First-principles data

With r2SCAN meta-GGA, we obtain for Nb2Cr4Si5 (space group Ibam) a nearest-neighbour bond length d(Cr–Si) of 2.34 angstrom, a shortest Si–Si bond length of 2.34 angstrom and a nearest-neighbour bond length d(Nb–Si) of 2.57 angstrom. Calculations on CsTl3F6 (space group P21/c) with r2SCAN meta-GGA yield a nearest-neighbour bond length d(Tl–F) of 2.17 angstrom and a nearest-neighbour bond length d(Cs–F) of 2.91 angstrom. With r2SCAN meta-GGA, we obtain for Ca2Ag3Ga2 (space group C2/m) a nearest-neighbour bond length d(Ag–Ga) of 2.69 angstrom and a nearest-neighbour bond length d(Ca–Ga) of 3.09 angstrom. Calculations on LaPdAl4 (space group Cmcm) with r2SCAN meta-GGA yield a nearest-neighbour bond length d(Pd–Al) of 2.41 angstrom, a shortest Al–Al bond length of 2.66 angstrom and a nearest-neighbour bond length d(La–Al) of 3.03 angstrom. With r2SCAN+rVV10, we obtain for AsS2 (space group P-1) a shortest S–S bond length of 2.09 angstrom and a nearest-neighbour bond length d(As–S) of 2.24 angstrom. Calculations on BaTaH7 (space group P21) with r2SCAN meta-GGA yield a nearest-neighbour bond length d(Ta–H) of 1.81 angstrom and a nearest-neighbour bond length d(Ba–H) of 2.50 angstrom. Calculations on Cs2PtI2Cl4 (space group I4/mmm) with r2SCAN+rVV10 yield a nearest-neighbour bond length d(Pt–Cl) of 2.32 angstrom, a shortest I–I bond length of 2.92 angstrom and a nearest-neighbour bond length d(Cs–Cl) of 3.65 angstrom. Calculations on Mg5Au2 (space group C2/c) with r2SCAN meta-GGA yield a nearest-neighbour bond length d(Mg–Au) of 2.70 angstrom. With r2SCAN meta-GGA, we obtain for Nb5Ru6Sb (space group Immm) a nearest-neighbour bond length d(Ru–Sb) of 2.65 angstrom and a nearest-neighbour bond length d(Nb–Ru) of 2.66 angstrom. With r2SCAN+rVV10, we obtain for Sr2RhAs (space group P21/m) a nearest-neighbour bond length d(Rh–As) of 2.47 angstrom and a nearest-neighbour bond length d(Sr–Rh) of 2.91 angstrom. Calculations on Ti5Si3O (space group P63/mcm) with r2SCAN meta-GGA yield a nearest-neighbour bond length d(Ti–O) of 2.17 angstrom, a shortest Ti–Ti bond length of 2.56 angstrom and a nearest-neighbour bond length d(Ti–Si) of 2.58 angstrom. With r2SCAN+rVV10, we obtain for Na2SnSiS4 (space group Pmn21) a nearest-neighbour bond length d(Si–S) of 2.12 angstrom, a nearest-neighbour bond length d(Sn–S) of 2.50 angstrom and a nearest-neighbour bond length d(Na–S) of 2.69 angstrom. Calculations on C12H9ClN2S (space group P-1) with r2SCAN+rVV10 yield a nearest-neighbour bond length d(C–H) of 1.08 angstrom, a nearest-neighbour bond length d(C–N) of 1.31 angstrom, a shortest C–C bond length of 1.35 angstrom, a nearest-neighbour bond length d(C–S) of 1.73 angstrom and a nearest-neighbour bond length d(C–Cl) of 1.74 angstrom. Calculations on Ba5Ca2 (space group I4/mmm) with r2SCAN meta-GGA yield a shortest Ca–Ca bond length of 3.96 angstrom, a nearest-neighbour bond length d(Ba–Ca) of 4.14 angstrom and a shortest Ba–Ba bond length of 4.38 angstrom. Calculations on C10H18AgN3O6 (space group P-1) with r2SCAN+rVV10 yield a nearest-neighbour bond length d(Ag–N) of 2.21 angstrom. Calculations on CaRuO4F (space group C2/m) with r2SCAN meta-GGA yield a nearest-neighbour bond length d(Ru–O) of 1.70 angstrom and a nearest-neighbour bond length d(Ca–F) of 2.16 angstrom. Calculations on V3W3Cr2 (space group Immm) with r2SCAN meta-GGA yield a nearest-neighbour bond length d(W–Cr) of 2.57 angstrom, a nearest-neighbour bond length d(V–Cr) of 2.59 angstrom and a nearest-neighbour bond length d(V–W) of 2.63 angstrom. With r2SCAN meta-GGA, we obtain for Ca2Pt2Ge (space group C2/c) a nearest-neighbour bond length d(Pt–Ge) of 2.54 angstrom and a nearest-neighbour bond length d(Ca–Pt) of 3.03 angstrom. Calculations on CdTl2GePo4 (space group I-42m) with r2SCAN+rVV10 yield a nearest-neighbour bond length d(Ge–Po) of 2.73 angstrom, a nearest-neighbour bond length d(Cd–Po) of 2.94 angstrom and a nearest-neighbour bond length d(Tl–Po) of 3.56 angstrom. With r2SCAN+rVV10, we obtain for RbNaCd2Br6 (space group R3) a nearest-neighbour bond length d(Cd–Br) of 2.74 angstrom, a nearest-neighbour bond length d(Na–Br) of 3.04 angstrom and a nearest-neighbour bond length d(Rb–Br) of 3.26 angstrom. Calculations on MAB phase Mo2AlB2 (space group Cmmm) with r2SCAN meta-GGA yield a shortest B–B bond length of 1.83 angstrom, a nearest-neighbour bond length d(Mo–B) of 2.31 angstrom and a nearest-neighbour bond length d(Al–B) of 2.38 angstrom. With r2SCAN meta-GGA, we obtain for Pb2TiO(SeO3)2ClF (space group P21) a nearest-neighbour bond length d(Se–O) of 1.69 angstrom, a nearest-neighbour bond length d(Ti–O) of 1.81 angstrom, a nearest-neighbour bond length d(Ti–F) of 1.89 angstrom, a nearest-neighbour bond length d(Pb–O) of 2.52 angstrom and a nearest-neighbour bond length d(Pb–Cl) of 2.90 angstrom. With r2SCAN meta-GGA, we obtain for Co2SbTe3 (space group Pm) a nearest-neighbour bond length d(Co–Te) of 2.53 angstrom and a nearest-neighbour bond length d(Co–Sb) of 2.58 angstrom. With r2SCAN meta-GGA, we obtain for Sr6In2O (space group Fm-3m) a nearest-neighbour bond length d(Sr–O) of 2.56 angstrom and a nearest-neighbour bond length d(Sr–In) of 3.77 angstrom. Calculations on MnPd14Ge (space group Amm2) with r2SCAN meta-GGA yield a nearest-neighbour bond length d(Pd–Ge) of 2.60 angstrom, a nearest-neighbour bond length d(Mn–Pd) of 2.63 angstrom and a shortest Pd–Pd bond length of 2.71 angstrom. Calculations on CoTi3Te6 (space group R-3) with r2SCAN meta-GGA yield a nearest-neighbour bond length d(Co–Te) of 2.73 angstrom and a nearest-neighbour bond length d(Ti–Te) of 2.78 angstrom. Calculations on Rb2Na3TlI6 (space group C2/m) with r2SCAN+rVV10 yield a nearest-neighbour bond length d(Na–I) of 3.22 angstrom, a nearest-neighbour bond length d(Tl–I) of 3.52 angstrom and a nearest-neighbour bond length d(Rb–I) of 3.55 angstrom. Calculations on Rh2PdSn4 (space group R-3m) with r2SCAN meta-GGA yield a nearest-neighbour bond length d(Rh–Sn) of 2.63 angstrom and a nearest-neighbour bond length d(Pd–Sn) of 2.78 angstrom. With r2SCAN meta-GGA, we obtain for CrSbSe (space group P21/c) a nearest-neighbour bond length d(Cr–Se) of 2.56 angstrom and a nearest-neighbour bond length d(Sb–Se) of 2.68 angstrom. With r2SCAN+U, we obtain for TlBa2LaCu2O7 (space group Pmm2) a nearest-neighbour bond length d(Cu–O) of 1.97 angstrom, a nearest-neighbour bond length d(Tl–O) of 2.11 angstrom, a nearest-neighbour bond length d(La–O) of 2.52 angstrom and a nearest-neighbour bond length d(Ba–O) of 2.62 angstrom. With r2SCAN meta-GGA, we obtain for LaAu (space group Cmcm) a shortest Au–Au bond length of 3.14 angstrom and a nearest-neighbour bond length d(La–Au) of 3.17 angstrom. Calculations on Ti2Nb4C3P3 (space group C2/c) with r2SCAN meta-GGA yield a nearest-neighbour bond length d(Ti–C) of 2.18 angstrom, a nearest-neighbour bond length d(Nb–C) of 2.21 angstrom and a nearest-neighbour bond length d(Ti–P) of 2.51 angstrom.